Simulation summary

According to DFT (PBEsol), Cu₂ZnCl₄ (I-42m, no. 121) has a bulk modulus of 24 GPa.
According to PET-OMAD-S (machine-learned potential), AgCuAl2 (Pmmm) has a bulk modulus of 108 GPa.